Calculations on the (010) surface of SnGeO4 [Cmmm] (9.8 Å film) with DFT-LDA yield an ionisation energy of 7.48 eV.
Calculations on the (10-11) facet of titanium dioxide [P3$_1$21] (film thickness 3.9 Å) with DFT (PBEsol) yield an ionisation energy of 7.47 eV. Measurements on TiO2 (phase not stated) find an ionisation energy of 7.3 eV.